Simulation summary

atomic H adsorbed on Ru(10-15) precovered with 1.2 cymene per nm², 1.69 nm² cell, cymene: p-cymene by rev-vdW-DF2 (remark: this method missed its lab check on clean surfaces; the clean surface's cell may differ in width) → change in adsorption energy from the clean surface (positive if weaker) -0.29 eV
atomic I adsorbed on Ni/Si-terminated NiSi(111) precovered with 1.9 dmap per nm², 1.54 nm² cell, dmap: 1-dimethylamino-2-propoxide by rev-vdW-DF2 (remark: this method missed its lab check on clean surfaces; the layer has a lower arrangement that the search missed; the clean surface's cell may differ in width) → change in adsorption energy from the clean surface (positive if weaker) -0.15 eV
Rh(CH₂CHCH₂)₃* on CO-precovered Rh(211), 7.3 CO nm⁻², 1.78 nm² of surface per periodic cell by r²SCAN+rVV10//rev-vdW-DF2 (remark: the same calculation in rev-vdW-DF2 missed its lab check on clean surfaces; an adsorbed state may be short-lived; it may split as it lands; the slab's lower magnetic state isn't used; it binds differently on the clean surface) → change in adsorption energy from the clean surface (positive if weaker) 1.74 eV
BH₂ on Cp-precovered Mo(110) (2.3 Cp/nm²), 1.75 nm² of surface per periodic cell by rev-vdW-DF2 (remark: this method missed its lab check on clean surfaces; the clean surface's cell may differ in width) → change in adsorption energy from the clean surface (positive if weaker) -0.06 eV
chd adsorbed on Ir(111) precovered with 3.1 acac per nm², 1.61 nm² cell, acac: acetylacetonate, chd: 1,3-cyclohexadiene by r²SCAN+rVV10//rev-vdW-DF2 (remark: the same calculation in rev-vdW-DF2 missed its lab check on clean surfaces; the layer has a lower arrangement that the search missed; the search may have missed a lower arrangement of the layer; the clean surface's cell may differ in width; it binds differently on the clean surface) → change in adsorption energy from the clean surface (positive if weaker) 2.48 eV